According to r2SCAN meta-GGA, BiMgVO5 [P21/c, No. 14] has a low-frequency dielectric constant of 15.5.
According to r2SCAN and HSE06, Sr4BiO7 [P21, No. 4] has a low-frequency dielectric constant of 14.5.
According to r2SCAN and HSE06, BaIrTeO6 [P312, No. 149] has a low-frequency dielectric constant of 9.8.
At the r2SCAN and r2SCAN+rVV10 level, Ag2In2TeS3 [C2, No. 5] shows a low-frequency dielectric constant of 10.5.